Computed values

[PET-MAD-S 1.6 (machine-learned potential)] copper (Cu) (I4/mmm), neutral vacancy, under -0.8% of biaxial strain in the (001) plane, 27-atom cell, from the pure elements: E_f = 1.21 eV [measured: Cu (fcc, Fm-3m): vacancy formation energy = 1.28 eV]
[HSE06@PBE] zinc metasilicate (ZnSiO3) (C2/m): calculated band gap = 4.40 eV
[DFT-PBE] potassium iodide (KI) (Pm-3m), (110) face, 12.3 Å film: conduction band minimum below the vacuum level = 2.00 eV [measured: KI (Fm-3m): electron affinity = 1.1 eV]
[DFT-PBE] aluminum arsenide (AlAs), (110) slab, about 12 Å thick, with N for the outermost As: ⟨d_NN⟩ = 2.213 angstrom, distance between the outermost atomic planes = 8.703 angstrom, nearest-neighbour distance from a substitution site to the rest of the slab = 1.865 angstrom
[DFT-r2SCAN] C49 titanium disilicide (001) (Cmcm), 7.1 Å film: DOS near E_F (about ±0.2 eV) = 0.421 states/eV per atom
[DFT-PBEsol] Hf2ZrAl (Pmm2), Al-site Ti, 12.5% Ti: cell parameter a = 3.105 angstrom, b = 4.939 angstrom, c lattice constant = 5.306 angstrom, average distance from the impurity site to the 12 nearest atoms = 3.070 angstrom, volume change per atom = 0.268 %
[DFT (LDA)] Ag2Ga2SeS3 (C2): mixing enthalpy with respect to I-42d AgGaS2 and I-42d AgGaSe2 = 3.105 meV per atom
[DFT-PBEsol] Ti4AgCu (110) (P4/mmm), 6.2 Å film: surface formation energy = 2.15 J/m2
[DFT-r2SCAN] K4CdP2 (R-3m): mean atomic volume = 36.1 Å³/atom
[HSE06@PBE] In2Al2P3As (P1), neutral As monovacancy, under +0.5% of biaxial strain in the (001) plane (on the ordered crystal's own axes), 32-atom cell (remark: doubtful): calculated E_gap (HOMO-LUMO) = 0.489 eV
[DFT-PBEsol] antifluorite sodium sulfide, neutral S self-interstitial, 48-atom cell, S-rich: E_f = 0.83 eV
[DFT-PBE] Ge5Si7 (Cm), neutral Si monovacancy (site 5 of 7), 36-atom cell (remark: doubtful): total magnetization of the cell = 0.333 Bohr magnetons, max. atomic spin moment m_s = 0.203 Bohr magnetons
[DFT-PBEsol] Cd2SeTe (P3m1) (remark: doubtful: it includes the strain energy of another functional's geometry): formation enthalpy = -0.44 eV per atom
[DFT-PBEsol] HfCoNiSi2 (C2/m), Ge substituting for Si (next to 3 Co, 1 Ni and 1 Si), 1 in 12: substitution energy = 0.84 eV
[DFT-r2SCAN] As2S3 (P-1) (remark: doubtful: it includes the strain energy of another functional's geometry): formation enthalpy = -0.18 eV per atom [measured: As2S3 (phase not stated): formation enthalpy = -20 kcal/mol (298 K)]
[rev-vdW-DF2] ZrPtS2Te2 (Pm), isolated sheet, 1 layer: formation enthalpy = -0.69 eV per atom
[DFT (LDA)] Mo3CP2 (R32): DOS near E_F (about ±0.4 eV) = 0.430 states/eV per atom
[MACE-MPA-0+D3(BJ) (machine-learned potential)] MgCdZnO3 (P1), O-site Br (next to 1 Cd and 3 Mg), 1 in 12: substitution energy = 2.54 eV
[SevenNet-l3i5 (machine-learned potential)] In2AsSb (P3m1), neutral Sb-on-As antisite, 36-atom cell, from the pure elements: E_f = 0.19 eV
[DFT-PBEsol] osbornite (titanium nitride), (110) face, 10.4 Å film: WF = 3.21 eV [measured: TiN (Fm-3m): work function = 3.74 eV]
[DFT-r2SCAN] TiNb2N3 (P21/m), Ti-site Bi, 1 in 4: DOS near E_F (about ±0.4 eV) = 0.330 states/eV per atom
[DFT-r2SCAN] GeSi4C (010) (Imm2), 3.7 Å film (remark: doubtful: it includes the strain energy of another functional's geometry): surface formation energy = 1.17 J/m2
[vdW-DF-cx] AlTaN2O (010) (Cc), 6.1 Å film (remark: doubtful: it includes the strain energy of another functional's geometry): surface formation energy = 1.78 J/m2
[DFT-PBE] rock-salt cesium chloride (110) (Fm-3m), 12.5 Å film: ⟨d_NN⟩ = 3.439 angstrom, slab thickness between the outermost nuclei = 9.781 angstrom, minimum distance between any two atoms = 3.414 angstrom
[rev-vdW-DF2] In3GaAlP5 (010) (Imm2), 8.1 Å film: conduction band minimum below the vacuum level = 4.31 eV
[DFT-r2SCAN] D022 vanadium trialuminide (100), 5.6 Å film (remark: doubtful: it includes the strain energy of another functional's geometry): surface formation energy = 2.04 J/m2
[DFT-PBEsol] cobalt aluminide (CoAl) (R-3m), neutral Co monovacancy, 32-atom cell: DOS near E_F (about ±0.4 eV) = 0.886 states/eV per atom, spin polarisation near the Fermi level = -27.12 %, max. atomic spin moment m_s = 0.792 Bohr magnetons
[DFT-r2SCAN] MgHgSe2 (R3m), Se-site Te (next to 1 Hg and 3 Mg), 1 in 14: cell parameter a = 4.327 angstrom, c lattice constant = 20.96 angstrom, average distance from the impurity site to the 4 nearest atoms = 2.778 angstrom, volume change per atom = 1.653 %
[PBE+rVV10L] Ti3MoCN (010) (Imm2), 4.2 Å film: calculated band gap = 0.00 eV
[DFT-PBE] SiGe11 (P3m1), Tl substituting for Si, 1 in 4 (remark: doubtful: the moment doesn't fit the electron count, so bands are partly filled on this k-mesh): total magnetization of the cell = 0.666 Bohr magnetons, max. atomic spin moment m_s = 0.040 Bohr magnetons
[PET-MAD-S 1.6 (machine-learned potential)] Be4CuCd (F-43m), neutral Cu monovacancy, 24-atom cell, from the pure elements: E_f = 1.02 eV
[DFT-PBEsol] BiMn2SbO6 (R3), neutral interstitial Cu, 30-atom cell: maximum host-atom displacement Δr_max = 0.719 angstrom